Calculated properties

- melt-quenched amorphous germanium-silicon-tellurium-selenium (26 at.% Ge, 18 at.% Si, 19 at.% Te and 37 at.% Se): r2SCAN meta-GGA (remark: a learned potential made the glass) static dielectric constant 13.2
- melt-quenched amorphous Ge-Si-La-Te-O (cation ratio Ge:Si:La:Te = 57:14:10:19): r2SCAN meta-GGA (remark: a learned potential made the glass) static dielectric constant 9.89
- melt-quenched amorphous Si-Zn-B-O (cation ratio Si:Zn:B = 54:34:12): r2SCAN meta-GGA (remark: a learned potential made the glass) static dielectric constant 6.03
- melt-quenched amorphous Si-Na-Ca-O (cation ratio Si:Na:Ca = 62:31:7): r2SCAN meta-GGA (remark: a learned potential made the glass) static dielectric constant 5.69
- melt-quenched amorphous Si23.5Mg20.8O31.8N24: r2SCAN meta-GGA (remark: a learned potential made the glass) static dielectric constant 8.86
- melt-quenched amorphous Nb-Al-Te-O (cation ratio Nb:Al:Te = 35:7:58): r2SCAN meta-GGA (remark: a learned potential made the glass) static dielectric constant 23.6
- amorphous Ti60Ga40 oxide: r2SCAN meta-GGA (remark: a learned potential made the glass) static dielectric constant 22.3
- melt-quenched amorphous ITZO (In:Zn:Sn = 67:28:5): r2SCAN meta-GGA (remark: a learned potential made the glass) static dielectric constant 15.4